Q: What does HSE06 hybrid DFT give for chalcopyrite copper gallium diselenide in I-42d, No. 122 (on the r2SCAN structure)?
A: The calculated bandgap energy is 1.35 eV.
Experiment gives it a band gap of 1.63 eV.